Computed values

chalcopyrite zinc silicon phosphide, rhodium at the silicon position (Rh_Si), 12.5% Rh; PBEsol+SOC (remark: doubtful: the moment doesn't fit the electron count, so bands are partly filled on this k-mesh); net μ_spin per cell 0.751 μ_B; largest single-site spin moment (m_max) 0.220 μ_B; maximum absolute site-resolved orbital moment m_orb 0.009 μ_B
orthorhombic copper germanate, cobalt at the copper position (Co_Cu), 1 in 6; rVV10 (remark: not the ground state); net μ_spin per cell 6 μ_B; largest single-site spin moment (m_max) 1.280 μ_B
SrRhCoO6 [P312], neutral Rh interstitial, 27-atom cell; HISS; net μ_spin per cell 3 μ_B; largest single-site spin moment (m_max) 0.531 μ_B
tetragonal MnBi2S4 [I41/amd, #141], cadmium at the bismuth position (Cd_Bi), 1 in 8; PBEsol+SOC (remark: doubtful); net μ_spin per cell 0.064 μ_B; largest single-site spin moment (m_max) 3.883 μ_B; maximum absolute site-resolved orbital moment m_orb 0.011 μ_B
triclinic InGa3Al2As6 [P1, #1], neutral arsenic vacancy (V_As) (site 6 of 6), 24-atom cell; r2SCAN (remark: doubtful); net μ_spin per cell 0.333 μ_B; largest single-site spin moment (m_max) 0.051 μ_B
tetragonal CsKPdH2 [I4mm, #107], neutral hydrogen vacancy (V_H) (5-fold site), 25-atom cell; vdW-DF-C09; net μ_spin per cell 1 μ_B; largest single-site spin moment (m_max) 0.321 μ_B
trigonal silicon carbide [P3m1, #156], rhenium at the silicon position (Re_Si) (site 1 of 5), 1 in 20; PBEsol+SOC (remark: doubtful: the moment doesn't fit the electron count, so bands are partly filled on this k-mesh); net μ_spin per cell 0.730 μ_B; largest single-site spin moment (m_max) 0.451 μ_B; maximum absolute site-resolved orbital moment m_orb 0.025 μ_B
fergusonite yttrium niobate [C2/c, #15], ruthenium at the niobium position (Ru_Nb), 1 in 4; AK13; net μ_spin per cell 1 μ_B; largest single-site spin moment (m_max) 0.665 μ_B
monoclinic Na2Li2HfO4 [C2/m, #12], neutral sodium vacancy (V_Na), 27-atom cell; TASK; net μ_spin per cell 1 μ_B; largest single-site spin moment (m_max) 0.284 μ_B
chalcopyrite magnesium silicon arsenide, manganese at the magnesium position (Mn_Mg), 1 in 10; WC; net μ_spin per cell 5 μ_B; largest single-site spin moment (m_max) 4.304 μ_B
SrAlNbO5 [C2/c], neutral Al vacancy, 32-atom cell; r2SCAN+D3(BJ)-ATM; net μ_spin per cell 3 μ_B; largest single-site spin moment (m_max) 0.738 μ_B
chalcopyrite AgInS2 [I-42d], Ir substituting for Ag, 1 in 8; HSE06 (remark: doubtful); net μ_spin per cell 2 μ_B; largest single-site spin moment (m_max) 1.264 μ_B